Computed values

With AM05, we obtain for Cs2MgZnAg2S4 (C222) a theoretical band gap Eg of 2.3 eV.
With RPA@r²SCAN, we obtain for WTiS4 (P-6m2) (remark: doubtful: it includes the strain energy of another functional's geometry) a ΔHf of -1.1 eV/atom.
With PET-OMAD-S (machine-learned potential), we obtain for La5Ag4Cd (P4/mmm) (remark: without LO-TO splitting) a highest-frequency Γ mode without LO–TO splitting of 106 1/cm.
Calculations on NiSbSe4 (C2/m) (P = 1 GPa) with HSE06 hybrid DFT yield a DOS near EF (about ±0.2 eV) of 0.475 states/eV per atom.
Calculations on Ca3RhCu (P2_1/m) ((100) in-plane biaxial strain of -0.8%) with DFT (PBEsol) yield a theoretical band gap Eg of 0.0 eV.
Calculations on Mg4Hg2S5Se (P3m1) with r2SCAN meta-GGA yield a directionally averaged hole effective mass (harmonic mean) of 0.326 mₑ.
Calculations on tetragonal perovskite SrHfO3 (uniaxially strained by +0.75% along [110]) with GLLB-SC (remark: doubtful) yield a directionally averaged hole effective mass (harmonic mean) of 2.503 mₑ.
Calculations on Mg2GdAg (I4/mmm) with LDA (VWN) yield a theoretical band gap Eg of 0.0 eV.
With GLLB-SC, we obtain for CsK2InBr4 (I4/mmm) (at 4 GPa) a directionally averaged hole effective mass (harmonic mean) of 0.373 mₑ.
With r2SCAN meta-GGA, we obtain for La3AgO6 (P2/m) (constrained to the La3CuO6 lattice) a theoretical minimum direct band gap of 1.614 eV.
Calculations on MnTiVS4 (Cm) with PET-OMat-S (machine-learned potential) yield a ΔHf of -1.0 eV/atom.
With HSE06 hybrid DFT, we obtain for ZrV3O6 (R-3) (remark: doubtful: the run may have ended in a false, metastable or unconverged electronic or spin state) a density of 4.752 g cm⁻³, a mean distance to the closest neighbouring atom of 1.899 Å, a cell length a of 7.779 Å, a unit-cell parameter c of 13.61 Å and a mean distance between the vanadium site and the 5 closest atoms of 1.997 Å.
Calculations on Pd2CuSn (P4/mmm) with MACE-MPA-0 (machine-learned potential) (remark: without LO-TO splitting) yield a highest-frequency Γ mode without LO–TO splitting of 183 1/cm.
Calculations on CdAt2 (P6_3mc) with GAM yield an electron effective mass of 0.12 mₑ.
Calculations on Ti5Mo4 (P-3m1) with DFT (PBEsol) yield a volume of 16 Å³/atom.
With PBEsol0, we obtain for BaNiTe2O8 (R-3) (spins parallel) (remark: doubtful) a theoretical band gap Eg of 3.0 eV.